{"formula": "PdS2/WSeTe vdW heterojunction", "xc": "r²SCAN+rVV10 with HSE06 band edges", "remark": "this method failed a lab check: barrier for holes", "valence band offset of WSeTe with respect to PdS2 [eV]": 1.48}
{"formula": "WSTe/WSeTe vdW heterojunction", "xc": "r²SCAN+rVV10 with HSE06 band edges", "remark": "this method failed a lab check: barrier for holes", "valence band offset of WSeTe with respect to WSTe [eV]": -0.0398}